Computed values

hydrogen-terminated silicon (111) surface (one H per topmost atom) after replacing 0.9 hydrogen atoms per square nanometer with chlorine, recoil ejection of Cl from the surface, 1.15 nm² slab at 0 K, outermost Cl launched along the outward normal, 1 bond to substrate Si
functional: r2SCAN+rVV10 on r2SCAN geometries
remark: the same calculation in r2SCAN missed its lab check on differences between elements' cohesive energies
frozen-atom removal energy (to take neutral Cl far away with every atom frozen): 4.26 eV